Computed values

Na₂AuGaF₆ (C2/m)
functional: PBEsol
remark: doubtful
hole eff. mass (directional harmonic avg.): 4.798 mₑ

InPbI₃ (Cmcm)
functional: r2SCAN
V/N: 41.8 A^3/atom